DFT results

formula  space group  system  functional  remark  result
SbSeCl  C2/m  sheet, 1 layer  PBEsol+D3(BJ)  -  ionization energy 6.1 eV
Sn₂Ge₃Si₃  Amm2  Hᵢ⁰, simulation box of 32 atoms  HSE06  doubtful: a missing or small moment may come from starting with too little spin, or none  computed widest gap near the Fermi level 0.361 eV; computed gap between filled and empty levels 0.000 eV; net spin moment of the cell 0.000 μB; largest spin moment on one atom 0.000 μB
Ti3RuPd4  P4/mmm  Au substituting for Pd (next to 8 Pd, 1 Ru and 5 Ti), 1 in 16  PBEsol  -  substitution energy 0.2 eV
zirconium monotelluride  P4/nmm  -  rVV10  -  formation energy -0.8 eV per atom
Au₄Cu₅Zn  C2/m  (010) face, 7.7 Å thick layer  r²SCAN+SOC  doubtful: it includes the strain energy of another functional's geometry  surface energy 1.4 J/m²
SrCaAuAg  F4̄3m  -  PBEsol  -  formation energy -0.5 eV per atom
V₄InAlC₂  P6̄m2  (112̄0) face, 4.4 Å thick layer  PBEsol  -  surface energy 2.7 J/m²
BaAg₂HfSe₄  I222  -  sX-LDA  -  computed smallest direct gap 1.819 eV
Pt₂Ni₃CuAl₆  Amm2  -  PBEsol  -  density of states within about 0.4 eV of the Fermi level 0.324 states/eV per atom
tin monosulfide  Cmc2₁  atomically thin sheet, 5L  rVV10  -  cleavage energy 0.5 J/m²
KAgCl₃  C2/c  -  r2SCAN  -  shear modulus (Hill average) 7.11 GPa; Young's modulus (Hill average) 18.63 GPa; Poisson's ratio (Hill average) 0.309; longitudinal speed of sound in a polycrystal 2.916 km/s; transverse speed of sound in a polycrystal 1.533 km/s; elastic Debye temperature 168.5 K
niobium pentoxide  P1̄  Co(Nb), substituted fraction x = 1/8  HISS  -  computed gap between filled and empty levels 1.938 eV; net spin moment of the cell 4 μB; largest spin moment on one atom 2.244 μB
MgCu₅  C2/m  (110) face, 10.0 Å thick layer  r2SCAN  -  mean distance to the nearest neighbour 2.464 Å; distance between the film's outermost nuclei 8.583 Å; shortest distance between two atoms 2.401 Å
Sr₅Ca₃Ni₄  P1  -  HSE06  -  computed band gap 0.0 eV
InGaF₆  P3̄1c  In(Ga)⁰, relative to the pure elements, supercell of 48 atoms  HSE06  doubtful: it includes the strain energy of another functional's geometry  formation energy 0.8 eV
YAsTe  P4/nmm  neutral As-on-Te antisite, 48-atom cell  r2SCAN  doubtful: the result may have an error that comes from the set-up or the analysis  mean outward shift of the defect site's first shell of neighbours -0.069 Å
CsMgH₃  R3̄m  Ca(Mg) (site 1 of 2), 16.7% Ca substitution  HSE06  -  computed widest gap near the Fermi level 3.410 eV; computed gap between filled and empty levels 3.410 eV
MgScCuZn  F4̄3m  -  r2SCAN  -  volume 17 Å³ per atom
Sn₃Sb₂As  I4/mmm  (110) face, 12.0 Å thick layer  HSE06  doubtful: it includes the strain energy of another functional's geometry  surface energy 0.2 J/m²
In₂SnTe  I4̄2d  P(Sn), substituted fraction x = 1/8  r2SCAN  doubtful  substitution energy -0.2 eV
K₂CuVSe₄  Fddd  (100) face, 5.5 Å thick layer  PBEsol  -  magnetic moment 0.1 μB per atom
VPt₈  -  film with its surfaces parallel to the (110) planes, about 12 Å thick, with gold in place of the outermost platinum  PBEsol  -  mean distance to the nearest neighbour 2.673 Å; height between the outermost atoms 10.03 Å; distance from a replaced site to the nearest atom of the rest of the film 2.778 Å
V₃Si₄Ge₂  C2  -  r2SCAN  -  computed band gap 0.0 eV
Sc₅Si₃  P6₃/mcm  Ca(Sc) (8-fold site), substituted fraction x = 1/30  HSE06  -  density of states within about 0.4 eV of the Fermi level 0.418 states/eV per atom
Ti₄Mo  P2₁/m  (010) face, 8.7 Å thick layer  EAM (force field)  doubtful  surface energy 1.5 J/m²
Cu₂PS₄  I4̄2m  As(P), substituted fraction x = 1/8  LDA  doubtful: it includes the strain energy of another functional's geometry  substitution energy 1.0 eV
ScHfP₂  R3̄m  -  r²SCAN-L  doubtful: it includes the strain energy of another functional's geometry  formation energy -1.5 eV per atom
In₄GaP₃As₂  Imm2  (100) face, 8.3 Å thick layer  PBEsol  -  surface energy 0.6 J/m²
GaAl₄As₄Sb  I4̄m2  (100) face, 6.1 Å thick layer  PET-MAD-S 1.6+D3(BJ) (machine-learned potential)  -  surface energy 0.9 J/m²
HfZr12Zn3  P4/mmm  -  r²SCAN+rVV10  -  density of states within about 0.4 eV of the Fermi level 0.962 states/eV per atom
CaAuMgZnGa  C2  -  PBEsol  -  volume 20 Å³ per atom
MgPb₂Sn₂Se₅  Imm2  V(Sn)⁰ (site 2 of 2), relative to the pure elements, supercell of 30 atoms  LDA  doubtful: it includes the strain energy of another functional's geometry  formation energy 1.2 eV